Simulation summary

harmonic transition-state theory on r2SCAN+rVV10//rev-vdW-DF2 gives CCHCHCO* dissociation to CCHCHC* + O* on O/Rh(111) with an initial coverage of 6.0 O atoms/nm² (slab cell with a surface area of 1.01 nm²) (remark: the same calculation in rev-vdW-DF2 missed its lab check on clean surfaces' barriers; the layer rearranges into a higher form than its reference, and a lower one may exist; the slab's lower magnetic state isn't used) a log10(k1/s⁻¹), forward step, T = 200 °C of -7.7, a log10(k1/s⁻¹), forward step, T = 300 °C of -4.1, a log10(k1/s⁻¹), forward step, T = 400 °C of -1.6 and a common logarithm of the rate constant of the back reaction in s⁻¹ per site, at 300 °C and unit coverages of -2.1.
harmonic transition-state theory on rev-vdW-DF2 predicts that the reaction Ir(MeCp)(cod)* + O* → Ir(cod)* + cyclo[C(CH3)(O)CHCHCHCH]* on Ir(211) (cod: 1,5-cyclooctadiene) (remark: this method missed its lab check on barriers; the saddle is only one stage's, and another may be higher; a much lower path may exist; DFT didn't follow the whole path) has a log10 k_fwd (s⁻¹ per site, unit coverages) at 200 °C of -18.0, a log10 k_fwd (s⁻¹ per site, unit coverages) at 300 °C of -12.6, a log10 k_fwd (s⁻¹ per site, unit coverages) at 400 °C of -8.9 and a common logarithm of the rate constant of the back reaction in s⁻¹ per site, at 300 °C and unit coverages of -18.6.
harmonic transition-state theory on r2SCAN+rVV10//rev-vdW-DF2 predicts that the decomposition of surface-bound CH2CO to surface-bound CH2C and oxygen adatom on Mo(321) (remark: the same calculation in rev-vdW-DF2 missed its lab check on barriers) has a log10(k1/s⁻¹), forward step, T = 200 °C of 9.5, a log10(k1/s⁻¹), forward step, T = 300 °C of 10.2, a log10(k1/s⁻¹), forward step, T = 400 °C of 10.6, a common logarithm of the rate constant of the back reaction in s⁻¹ per site, at 300 °C and unit coverages of -5.5 and a log10 γ at 300 °C, γ = reaction probability per gas-surface collision of 0.0.
harmonic transition-state theory on RPBE//rev-vdW-DF2 predicts that CH3C(ads) → CH3(ads) + C(ads) on Ru(0001) (remark: a stray imaginary mode, so a lower structure may lie near) has a log10(k1/s⁻¹), forward step, T = 200 °C of -3.0, a log10(k1/s⁻¹), forward step, T = 300 °C of -0.2, a log10(k1/s⁻¹), forward step, T = 400 °C of 1.8 and a common logarithm of the rate constant of the back reaction in s⁻¹ per site, at 300 °C and unit coverages of 4.4.